First-principles data

| Crystal | Space group | Case | Theory | Remark | Energy relative to the P3m1 order with 24% unlike pairs [meV/atom] |
|---|---|---|---|---|---|
| Bi2Ti3ScP2 | P-3m1 | 2% unlike-species pairs, P3m1 ordering | PET-OMAD-S (machine-learned potential) | doubtful: a label or description may not fit the structure that was computed | -4.976 |